First-principles data

| crystal | case | functional | remark | result |
|---|---|---|---|---|
| 4H-SiC (P63mc) with Al on 2.08% of the C sites (1.0×10²¹ cm⁻³) | periodic array of neutral dopants, site beside 4 Si (hexagonal), at the undoped r2SCAN lattice, site symmetry 3m, no spin-orbit coupling | TASK on r²SCAN geometries | not checked against measurements; another form is close in energy, and other methods may prefer it; the valence band edge is ill-defined | calculated mean energy of the second-lowest minority-spin impurity band in the gap (above the valence band edge) 1.38 eV; calculated bottom of the second-lowest minority-spin impurity band in the gap (above the valence band edge) 1.29 eV; calculated top of the second-lowest minority-spin impurity band in the gap (above the valence band edge) 1.45 eV; filling of the second-lowest minority-spin impurity band in the gap 50 %; share on Al of the second-lowest minority-spin impurity band in the gap 20 %; percentage of the second-lowest-energy minority-spin dopant-induced gap band residing on atoms next to aluminum 31 % |
| GaN (space group P63mc) doped with 1.2×10²¹ cm⁻³ Si (2.78% of the N sublattice) | neutral dopants in a periodic supercell, undoped r2SCAN lattice parameters, without SOC | LAK on r²SCAN geometries | not checked against measurements; the valence band edge is ill-defined | calculated mean energy of the second-lowest minority-spin impurity band in the gap (above the valence band edge) 1.25 eV; calculated bottom of the second-lowest minority-spin impurity band in the gap (above the valence band edge) 1.13 eV; calculated top of the second-lowest minority-spin impurity band in the gap (above the valence band edge) 1.42 eV; filling of the second-lowest minority-spin impurity band in the gap 13 %; share on Si of the second-lowest minority-spin impurity band in the gap 23 %; percentage of the second-lowest-energy minority-spin dopant-induced gap band residing on atoms next to silicon 27 % |
| heavily indium-doped 3C-SiC (F-43m, doping concentration 1.8×10²¹ cm⁻³, 3.7% C-site substitution) | neutral dopants in a periodic supercell, undoped r2SCAN lattice parameters, without SOC | HSE06 on r²SCAN geometries | not checked against measurements | calculated mean energy of the second-lowest minority-spin impurity band in the gap (above the valence band edge) 2.35 eV; calculated bottom of the second-lowest minority-spin impurity band in the gap (above the valence band edge) 1.86 eV; calculated top of the second-lowest minority-spin impurity band in the gap (above the valence band edge) 2.66 eV; filling of the second-lowest minority-spin impurity band in the gap 69 %; share on In of the second-lowest minority-spin impurity band in the gap 29 %; percentage of the second-lowest-energy minority-spin dopant-induced gap band residing on atoms next to indium 26 % |
| P6_3mc GaN with a substitutional Si_N concentration of 6.1×10²⁰ cm⁻³ (1.39% of N sites) | neutral dopants in a periodic supercell, undoped r2SCAN lattice parameters, without SOC | LAK on r²SCAN geometries | not checked against measurements; the valence band edge is ill-defined | calculated mean energy of the second-lowest minority-spin impurity band in the gap (above the valence band edge) 1.01 eV; calculated bottom of the second-lowest minority-spin impurity band in the gap (above the valence band edge) 0.93 eV; calculated top of the second-lowest minority-spin impurity band in the gap (above the valence band edge) 1.07 eV; filling of the second-lowest minority-spin impurity band in the gap 50 %; share on Si of the second-lowest minority-spin impurity band in the gap 23 %; percentage of the second-lowest-energy minority-spin dopant-induced gap band residing on atoms next to silicon 28 % |
| P63mc 4H-SiC with 2.78% N occupancy of the Si sublattice (1.3×10²¹ cm⁻³) | periodic neutral impurity centers of C1h symmetry, pseudo-cubic site with a first shell of 4 C, pristine r2SCAN lattice vectors, non-SOC calculation | r2SCAN meta-GGA | not checked against measurements; another form is close in energy, and other methods may prefer it; the valence band edge is ill-defined | calculated mean energy of the second-lowest minority-spin impurity band in the gap (above the valence band edge) 2.07 eV; calculated bottom of the second-lowest minority-spin impurity band in the gap (above the valence band edge) 1.65 eV; calculated top of the second-lowest minority-spin impurity band in the gap (above the valence band edge) 2.34 eV; filling of the second-lowest minority-spin impurity band in the gap 0.0 %; share on N of the second-lowest minority-spin impurity band in the gap 28 %; percentage of the second-lowest-energy minority-spin dopant-induced gap band residing on atoms next to nitrogen 31 % |
| 4H-SiC:Al (P63mc, 1.56% of C sites, [Al] = 7.6×10²⁰ cm⁻³) | r2SCAN cell dimensions of the dopant-free crystal, periodic neutral dopants, h site 4-fold coordinated by Si, local point group 3m, spin-orbit effects excluded | r2SCAN meta-GGA | not checked against measurements; another form is close in energy, and other methods may prefer it | calculated mean energy of the second-lowest minority-spin impurity band in the gap (above the valence band edge) 1.41 eV; calculated bottom of the second-lowest minority-spin impurity band in the gap (above the valence band edge) 1.15 eV; calculated top of the second-lowest minority-spin impurity band in the gap (above the valence band edge) 1.62 eV; filling of the second-lowest minority-spin impurity band in the gap 50 %; share on Al of the second-lowest minority-spin impurity band in the gap 20 %; percentage of the second-lowest-energy minority-spin dopant-induced gap band residing on atoms next to aluminum 31 % |
| 4H-SiC (P63mc) with Al on 2.78% of the C sites (1.3×10²¹ cm⁻³) | periodic array of neutral dopants, site beside 4 Si (quasi-cubic), at the undoped r2SCAN lattice, site symmetry 3m, no spin-orbit coupling | LAK on r²SCAN geometries | not checked against measurements; another form is close in energy, and other methods may prefer it | calculated mean energy of the second-lowest minority-spin impurity band in the gap (above the valence band edge) 1.42 eV; calculated bottom of the second-lowest minority-spin impurity band in the gap (above the valence band edge) 1.11 eV; calculated top of the second-lowest minority-spin impurity band in the gap (above the valence band edge) 2.05 eV; filling of the second-lowest minority-spin impurity band in the gap 81 %; share on Al of the second-lowest minority-spin impurity band in the gap 22 %; percentage of the second-lowest-energy minority-spin dopant-induced gap band residing on atoms next to aluminum 32 % |
| P63mc 4H-SiC with 2.08% N occupancy of the Si sublattice (1.0×10²¹ cm⁻³) | r2SCAN cell dimensions of the dopant-free crystal, periodic neutral dopants, h site 4-fold coordinated by C, local point group 3m, spin-orbit effects excluded | TASK on r²SCAN geometries | not checked against measurements; another form is close in energy, and other methods may prefer it | calculated mean energy of the second-lowest minority-spin impurity band in the gap (above the valence band edge) 2.32 eV; calculated bottom of the second-lowest minority-spin impurity band in the gap (above the valence band edge) 2.28 eV; calculated top of the second-lowest minority-spin impurity band in the gap (above the valence band edge) 2.35 eV; filling of the second-lowest minority-spin impurity band in the gap 0.0 %; share on N of the second-lowest minority-spin impurity band in the gap 29 %; percentage of the second-lowest-energy minority-spin dopant-induced gap band residing on atoms next to nitrogen 33 % |
| P63mc 4H-SiC with 6.25% Al occupancy of the C sublattice (3.0×10²¹ cm⁻³) | r2SCAN cell dimensions of the dopant-free crystal, periodic neutral dopants, h site 4-fold coordinated by Si, local point group 3m, spin-orbit effects excluded | LAK on r²SCAN geometries | not checked against measurements; another form is close in energy, and other methods may prefer it | calculated mean energy of the second-lowest minority-spin impurity band in the gap (above the valence band edge) 1.59 eV; calculated bottom of the second-lowest minority-spin impurity band in the gap (above the valence band edge) 1.08 eV; calculated top of the second-lowest minority-spin impurity band in the gap (above the valence band edge) 2.87 eV; filling of the second-lowest minority-spin impurity band in the gap 85 %; share on Al of the second-lowest minority-spin impurity band in the gap 23 %; percentage of the second-lowest-energy minority-spin dopant-induced gap band residing on atoms next to aluminum 34 % |
| 4H-SiC (P63mc) with In on 2.78% of the C sites (1.3×10²¹ cm⁻³) | periodic array of neutral dopants, site beside 4 Si (hexagonal), at the undoped r2SCAN lattice, site symmetry 3m, no spin-orbit coupling | LAK on r²SCAN geometries | not checked against measurements; another form is close in energy, and other methods may prefer it | calculated mean energy of the second-lowest minority-spin impurity band in the gap (above the valence band edge) 1.79 eV; calculated bottom of the second-lowest minority-spin impurity band in the gap (above the valence band edge) 1.43 eV; calculated top of the second-lowest minority-spin impurity band in the gap (above the valence band edge) 2.52 eV; filling of the second-lowest minority-spin impurity band in the gap 81 %; share on In of the second-lowest minority-spin impurity band in the gap 33 %; percentage of the second-lowest-energy minority-spin dopant-induced gap band residing on atoms next to indium 29 % |
| P63mc 4H-SiC with 2.08% In occupancy of the C sublattice (1.0×10²¹ cm⁻³) | r2SCAN cell dimensions of the dopant-free crystal, periodic neutral dopants, h site 4-fold coordinated by Si, local point group 3m, spin-orbit effects excluded | r2SCAN meta-GGA | not checked against measurements; another form is close in energy, and other methods may prefer it | calculated mean energy of the second-lowest minority-spin impurity band in the gap (above the valence band edge) 1.71 eV; calculated bottom of the second-lowest minority-spin impurity band in the gap (above the valence band edge) 1.60 eV; calculated top of the second-lowest minority-spin impurity band in the gap (above the valence band edge) 1.79 eV; filling of the second-lowest minority-spin impurity band in the gap 50 %; share on In of the second-lowest minority-spin impurity band in the gap 32 %; percentage of the second-lowest-energy minority-spin dopant-induced gap band residing on atoms next to indium 25 % |
| heavily indium-doped 3C-SiC (F-43m, doping concentration 1.5×10²¹ cm⁻³, 3.12% C-site substitution) | neutral dopants in a periodic supercell, undoped r2SCAN lattice parameters, without SOC | r2SCAN meta-GGA | not checked against measurements | calculated mean energy of the second-lowest minority-spin impurity band in the gap (above the valence band edge) 1.90 eV; calculated bottom of the second-lowest minority-spin impurity band in the gap (above the valence band edge) 1.77 eV; calculated top of the second-lowest minority-spin impurity band in the gap (above the valence band edge) 2.13 eV; filling of the second-lowest minority-spin impurity band in the gap 51 %; share on In of the second-lowest minority-spin impurity band in the gap 31 %; percentage of the second-lowest-energy minority-spin dopant-induced gap band residing on atoms next to indium 25 % |